Computed values

* SiOCH model surface of methylated a-SiO2 (2.8 Si-CH3/nm², 1.4 OH/nm²), reaction O-H* + Si2Cl6 → O-SiCl3* + SiHCl3, 1.45 nm² supercell, gas pressure 10 Pa: transition-state theory on ωB97M-V//r²SCAN+rVV10 (remark: r2SCAN+rVV10 missed its lab check on sticking probabilities; one patch of a glass that a learned potential made; the slab may have a lower form; with estimated vibrations) log k (base 10, k in s⁻¹) for the surface reaction from the adsorbed state at 250 °C -3.8